Computed values

Calculations on RbKAu2I4 (I222) with r²SCAN+rVV10 yield a mean atomic volume of 39.0 Å³ per atom. With r2SCAN, we obtain for H3AsO3 (R-3) a mean atomic volume of 11.1 Å³ per atom. With r²SCAN+rVV10, we obtain for BaAcTe2 (P4/mmm) a photon-energy span of the optically clear window above the lowest-lying plasmon mode of 1.32 eV, a width of the spectral range with hyperbolic behavior of 0.00 eV, a chroma in the L*a*b* color space of 20, a L* of 37, an a* (CIE 1976 L*a*b*) of -1 and a CIELAB b* of -20. With r2SCAN, we obtain for BaNi2Si (Pmmn) an E_f of -0.47 eV atom⁻¹. Calculations on Cs2AgBr4 (I4/mmm) with r²SCAN+rVV10 yield a mean atomic volume of 36.2 Å³ per atom. With r²SCAN+rVV10, we obtain for Cs3PtF (Pm-3m) a mean atomic volume of 34.8 Å³ per atom. With r2SCAN, we obtain for NbSiS4 (C2/m) a mean atomic volume of 19.8 Å³ per atom. Calculations on Na2AuAs (Cmcm) with r2SCAN yield an E_f of -0.59 eV atom⁻¹. With r²SCAN+rVV10, we obtain for NaSr2IO6 (R-3) a mean atomic volume of 13.3 Å³ per atom. Calculations on Mo2O6·H2O (P-1) with r²SCAN+rVV10 yield an E_f of -1.82 eV atom⁻¹. Calculations on Ni6SnSe2 (I4mm) with r2SCAN yield a crystal density of 8.37 g/cm^3, a signed distance to the hull of all other phases (positive above) of 49 meV/atom, a cohesion energy of 4.22 eV atom⁻¹ and a total density of states (TDOS) at EF of 0.52 per eV per atom. With r²SCAN+rVV10, we obtain for AgGeBr3 (R3c) a mean atomic volume of 27.7 Å³ per atom. Calculations on Pt6In2B (Fm-3m) (wavelength: 633, thickness: 10) with PBEsol yield a chroma in the L*a*b* color space of 6, an integrated solar absorptance A_sol of an optically flat surface of 41 %, a light transmittance τv of a layer of thickness 10 nm under daylight illumination of 20 %, a width of the spectral range with hyperbolic behavior of 0.00 eV and a reflectance difference between polarizations at 633 nm of 0 points. Calculations on danburite (CaSi2B2O8) with PBE0 yield a total magnetic moment per atom of 0.00 μ_B/atom. With r²SCAN+rVV10, harmonic, we obtain for CaRh2 (Fd-3m) a lowest optical phonon frequency ω_opt(Γ) in r2SCAN (< 0 if imaginary) of 98 cm-1, a largest vibrational wavenumber at the Brillouin-zone centre (r2SCAN, LO shift omitted) of 267 cm-1, a min. cell-doubling phonon freq. (r2SCAN, imaginary as negative) of 70 cm-1, a r²SCAN minimum phonon frequency (negative if imaginary, otherwise set to 0) of 0 cm-1, an ω_max (r2SCAN) of 267 cm-1 and a centre of gravity of the r²SCAN vibrational density of states of 152 cm-1. With r²SCAN+rVV10, we obtain for Mg2P2Se6 (P-31m) an electron band mass of 0.58 m₀. Calculations on ZrO(SO4) (I-4m2) with PBEsol yield a total magnetic moment per atom of 0.00 μ_B/atom. With r²SCAN+rVV10, we obtain for alpha-cristobalite SiO2 (P41212) a static dielectric constant ε0 of 4.1. In the lab, it shows a static permittivity of 3.81 (cristobalite, ceramic, microwave frequency). With r2SCAN, we obtain for YNiPt4 (P-6m2) a total magnetic moment per atom of 0.00 μ_B/atom. Calculations on BaY2S2F4 (I4mm) with optB86b-vdW yield a computed bandgap of 1.16 eV. Calculations on SbTe3 (R-3m) with r²SCAN+rVV10 yield a computed minimum direct band gap of 0.30 eV. With r²SCAN+rVV10, we obtain for CsNaTe (P4/nmm) a mean atomic volume of 39.5 Å³ per atom. With HSE06+D3, we obtain for LuSBr (Pmmn) a mean atomic volume of 26.9 Å³ per atom. With r²SCAN+rVV10, we obtain for CsHgBi (P4/nmm) a mean atomic volume of 38.9 Å³ per atom. Calculations on PbInSbSe3 (P3m1) with r²SCAN+rVV10 yield a crystal density of 6.85 g/cm^3, a signed distance to the hull of all other phases (positive above) of 125 meV/atom, a cohesion energy of 3.20 eV atom⁻¹ and a total density of states (TDOS) at EF of 0.01 per eV per atom. With PBEsol, we obtain for rock-salt LaTe (Fm-3m) a full-QHA αV/3 at 300 K (PBEsol) of 11.3 10⁻⁶/K and a proportion of the positive thermal expansion contribution cancelled by negative-Grüneisen phonons at 300 K in PBEsol of 4 %. In the lab, it shows a linear thermal expansion coefficient of 18 10⁻⁶/K (293 to 573 K, X-ray). Calculations on ErOI (P4/nmm) with r²SCAN+rVV10 yield an E_f of -3.09 eV atom⁻¹. Calculations on HfSe2S (P21/m) with r²SCAN+D4 yield a conduction-band density of states effective mass of 1.67 m₀, a minimum energy separation to the next conduction band for states near the CBM of 0.11 eV, an electron effective mass in the lightest direction of 0.11 m₀, an electron effective mass in the heaviest direction of 7.69 m₀, an energy separation to the next conduction band at the CBM of 0.24 eV and a hole density-of-states effective mass of 2.86 m₀. Calculations on LiNiRuGe (Pnma) with PBEsol yield a formation energy of the most stable exchange antisite pair of 0.22 eV. With r2SCAN, we obtain for Cs2PtC2 (P-3m1) an E_f of -0.18 eV atom⁻¹. With an independent-particle absorption spectrum (r²SCAN, shifted to HSE06's gap), we obtain for MgAsS3 (C2/m) a birefringence at 589 nm of 0.367, an optical constant n at 589 nm of 2.48 and a computed blueshift of the optical absorption onset from the electronic band gap of 0.24 eV. With r2SCAN, we obtain for ScNiAl2 (Cmcm) a crystal density of 4.15 g/cm^3, a signed distance to the hull of all other phases (positive above) of -51 meV/atom, a cohesion energy of 4.65 eV atom⁻¹ and a total density of states (TDOS) at EF of 0.40 per eV per atom.